Crystal  Case  Theory  Remark  Result
Si(111) surface with each topmost Si atom bonded to one H atom  etch step (*Si)GeH2(OH) → *Si(OH) + GeH2(g) (GeH2 leaving), supercell cross-section 1.15 nm²  HSE06-D3(BJ)//r2SCAN+rVV10  its k-points omit Γ, so the gap may be too wide  theoretical band gap of the thin slab before the reaction step, including surface states 1.85 eV; highest occupied level of the slab relative to the vacuum level before reaction -5.58 eV; pre-reaction lowest unoccupied energy level of the slab with respect to vacuum -3.73 eV; theoretical Eg (thin slab with surface states, after the step, any gaseous product desorbed) 1.84 eV; E_HOMO − E_vac of the slab (after the step, any gaseous product desorbed) -5.22 eV; bottom of the slab's unoccupied states relative to vacuum at the end of the step, with any evolved gas removed -3.38 eV
amorphous SiO2 with 2.1 OSiMe3 and 2.1 OH per nm²  etch step (*O)3Si(OH) + H2O(g) → (*O)2Si(OH)2 + *OH (H2O breaking the Si-O back bond), at the Si that starts bonded to O at 1.60, O at 1.61, O at 1.62 and O at 1.65 Å, whose 1.65 Å bond breaks, 1.45 nm² cell  r2SCAN+rVV10  one patch of a glass that a learned potential made; one site of one small amorphous model  theoretical band gap of the thin slab before the reaction step, including surface states 5.60 eV; theoretical energy gap Eg of the thin slab with its surface states at the transition state 4.83 eV; theoretical HOMO–LUMO gap of the thin slab with the reaction products adsorbed, including surface states 5.75 eV